r2SCAN run on interstitially incorporated Sn in amorphous Ti47N33O20, largest interstitial voids as initial sites, relaxed, arithmetic mean over sites (remark: not checked against measurements; a learned potential made the glass) finished: solution energy (against bulk Sn) = 1.97 eV
r2SCAN run on Ni2Si in Pnma, Pt on Ni's site, the lowest of the inequivalent sites, rich limits set by the pure elements or spontaneous vacancies, ignoring other compounds (remark: not checked against measurements) finished: solution energy (Ni-rich, Pt from bulk Pt) = 0.11 eV, solution energy (Si-rich, Pt from bulk Pt) = -0.68 eV
optB86b-vdW on r2SCAN geometries run on TiB2 in P6/mmm, In on B's site, rich limits set by the pure elements or spontaneous vacancies, ignoring other compounds (remark: not checked against measurements; may not be converged with the cell's size) finished: solution energy (Ti-rich, In from bulk In) = 6.92 eV, solution energy (B-rich, In from bulk In) = 8.57 eV
r2SCAN run on ruthenium monosilicide (RuSi) in Pm-3m, no. 221, tantalum interstitial (Ta_i) (remark: not checked against measurements; it pushes an atom of Si off its site) finished: solution energy (against bulk Ta) = 7.04 eV
optB86b-vdW on r2SCAN geometries run on Ti2AlC in P63/mmc, Na on Al's site (remark: not checked against measurements; a structure wasn't relaxed in its final electronic state) finished: solution energy (against bulk Na and bulk Al) = 2.81 eV
PBEsol on r2SCAN geometries run on RuAl in Pm-3m, Be on Ru's site, rich limits set by the pure elements or spontaneous vacancies, ignoring other compounds (remark: not checked against measurements) finished: solution energy (Ru-rich, Be from bulk Be) = 0.86 eV, solution energy (Al-rich, Be from bulk Be) = -0.39 eV
PBEsol on rescaled r2SCAN geometries run on niobium trialuminide (NbAl3) in I4/mmm, no. 139, chlorine interstitial (Cl_i), preferred site, Cl from HCl with H2 evolution (remark: not checked against measurements) finished: solution energy (without zero-point energy) = 5.64 eV, solution energy (with zero-point energy from r2SCAN) = 5.65 eV
optB86b-vdW on r2SCAN geometries run on tantalum diboride (TaB2) in P6/mmm, no. 191, germanium at the tantalum position (Ge_Ta) (remark: not checked against measurements) finished: solution energy (against bulk Ge and bulk Ta) = 4.51 eV
RPBE on rescaled r2SCAN geometries run on zirconium monocarbide (ZrC) in Fm-3m, no. 225, fluorine interstitial (F_i), preferred site, F from HF with H2 evolution (remark: not checked against measurements) finished: solution energy (without zero-point energy) = 2.32 eV, solution energy (with zero-point energy from r2SCAN) = 2.26 eV
PBEsol on r2SCAN geometries run on molybdenum monocarbide (MoC) in P-6m2, no. 187, gallium at the carbon position (Ga_C) (remark: not checked against measurements) finished: solution energy (against bulk Ga and diamond) = 4.85 eV
r2SCAN+rVV10 on rescaled r2SCAN geometries run on AlNTi2 in P63/mmc, no. 194, bound O–vacancy pair, with the vacancy on the N site,, relative to the defect-free crystal, O adjacent to 6 Ti, H2O as O source and H2 as by-product, pure N as reservoir for the removed N (remark: not checked against measurements) finished: solution energy (without zero-point energy) = 1.25 eV, solution energy (with zero-point energy from r2SCAN) = 1.03 eV
RPBE on r2SCAN geometries run on AlIr in Pm-3m, no. 221, lanthanum at the iridium position (La_Ir) (remark: not checked against measurements; may not be converged with the cell's size) finished: solution energy (against bulk La and bulk Ir) = 5.69 eV
PBEsol on r2SCAN geometries run on extra Co atom in amorphous SiOₓ with x = 1.5, charge state -1, EF at midgap, averaged over the lowest-energy site of each cell (remark: not checked against measurements; the glass is a bond-switching model) finished: solution energy (against bulk Co) = 1.96 eV, solution energy (against a free Co atom) = -3.86 eV
HSE06 on r2SCAN geometries run on an extra Co atom in amorphous TiSi2O6, charge +1, Fermi level at mid-gap, mean over cells' lowest sites (remark: not checked against measurements; a learned potential made the glass; charge or spin leaves the guest in some cells; the glass settled further in some cells) finished: solution energy (against a free Co atom) = -3.54 eV
PBEsol on rescaled r2SCAN geometries run on WC in P-6m2, Ar trapped at a vacancy of W, Ar next to 6 C and 7 W, including the vacancy's formation, Ar taken from Ar gas, removed W referred to the pure element (remark: not checked against measurements) finished: solution energy (without zero-point energy) = 13.55 eV, solution energy (with zero-point energy from r2SCAN) = 13.60 eV
RPBE on r2SCAN geometries run on AlCTa2 in P63/mmc, no. 194, antimony at the aluminum position (Sb_Al) (remark: not checked against measurements) finished: solution energy (against bulk Sb and bulk Al) = 1.04 eV
optB86b-vdW on r2SCAN geometries run on moly disilicide (MoSi2) in I4/mmm, no. 139, potassium at the silicon position (K_Si) (remark: not checked against measurements; may not be converged with the cell's size) finished: solution energy (against bulk K and bulk Si) = 6.06 eV
r2SCAN+rVV10 on r2SCAN geometries run on interstitially incorporated Mn in amorphous Si3N4, charge state +1, EF at midgap, averaged over the lowest-energy site of each cell (remark: not checked against measurements; a learned potential made the glass; the guest binds to a flaw of the glass in some cells) finished: solution energy (against bulk Mn) = 0.25 eV, solution energy (against a free Mn atom) = -3.20 eV
r2SCAN+rVV10 on r2SCAN geometries run on one additional Ge atom in an amorphous SiO2 network carrying one OH group per six Si atoms, charge state +1, EF at midgap, averaged over the lowest-energy site of each cell (remark: not checked against measurements; the glass is a bond-switching model) finished: solution energy (against bulk Ge) = 2.37 eV, solution energy (against a free Ge atom) = -1.69 eV
r2SCAN+rVV10 run on GeS2 (amorphous), one Ne atom, lowest-energy site in one cell, centered 3.36 Å from the nearest atom of the pristine glass, shortest contact Ne–Ge 3.40 Å (remark: not checked against measurements; a learned potential made the glass) finished: solution energy (from the free gas, negative if bound) = -0.13 eV, zero-point correction to the solution energy = 0.01 eV
PBEsol on r2SCAN geometries run on N5Ta4 in I4/m, no. 87, antimony interstitial (Sb_i) (remark: not checked against measurements; a lower, disordered structure isn't counted; a lower resting form isn't counted; it pushes an atom of Ta off its site) finished: solution energy (against bulk Sb) = 6.61 eV
PBEsol on r2SCAN geometries run on extra strontium atom in sp² amorphous BN, charge state +2, EF at midgap, averaged over the lowest-energy site of each cell (remark: not checked against measurements; the glass is a bond-switching model; the glass settled further in some cells) finished: solution energy (against bulk Sr) = -2.59 eV, solution energy (against a free Sr atom) = -4.40 eV
PBEsol on r2SCAN geometries run on niobium(IV) carbide (NbC) in Fm-3m, no. 225, palladium at the niobium position (Pd_Nb) (remark: not checked against measurements; the ideal crystal is unstable in this method) finished: solution energy (against bulk Pd and bulk Nb) = 4.63 eV
PBEsol on rescaled r2SCAN geometries run on trinickel aluminide (Ni3Al) in Pm-3m, no. 221, bound S–vacancy pair, with the vacancy on the Al site,, S coordination: 12 Ni, incl. E_f(V_Al) vs. elemental Al, S source: S2 gas (remark: not checked against measurements; run without spin, though r2SCAN would give the crystal moments) finished: solution energy (without zero-point energy) = 0.97 eV, solution energy (with zero-point energy from r2SCAN) = 0.98 eV